{"formula": "substitutional N at the O site in a-InGaZnO with In:Ga:Zn = 1:3:2", "case": "site: O, original first shell: 3 Ga at 1.86/1.87/2.19 Å + 1 In at 2.30 Å", "xc": "DD-PBE0", "remark": "a learned potential made the glass; not checked against measurements, and a related check on crystals missed; a single hole may be bound too weakly; one site in one model", "(-/0) level's depth below the conduction band minimum [eV]": 1.87, "(-/0) level relative to the valence band maximum [eV]": 2.03}
{"formula": "gas-phase DEA process e⁻ + Si(NSi2H6) → Si + NSi2H6⁻", "xc": "ωB97M-V//ωB97X-D3(BJ)", "remark": "not checked against measurements", "E_th (thermochemical, 0 K) [eV]": 1.56}
{"formula": "tetragonal (P42/nmc) ZrO2 with Mo on 12.5% of the cation sites and compensating vacancies on 6.25% of the cation sites", "case": "stress-free, one quasi-random Zr26Mo4O64 cell", "xc": "HSE06", "remark": "not checked against measurements; the tetragonal cell is distorted, and is tetragonal only on average", "shortest lattice parameter of the pseudocubic cell [angstrom]": 5.099, "median of the three pseudocubic lattice parameters [angstrom]": 5.105, "pseudocubic long-axis length [angstrom]": 5.197}
{"formula": "F at the Mo(110)/N-terminated wurtzite AlN(000-1) coincidence interface", "case": "1 solute per 0.84 nm², 6:5 surface unit cell match, twist angle 19.5°, AlN strain 1.4% and -0.6%", "xc": "GGA-PBEsol", "remark": "the same calculation in r2SCAN missed its lab check; an idealized interface, with no sites tried inside the AlN; a lower, rearranged form isn't counted; a lower, rearranged form on a fracture surface isn't counted", "Rice-Wang ΔW_sep per solute, solute retained on the cleaved Mo surface (< 0 embrittling) [eV]": -2.15}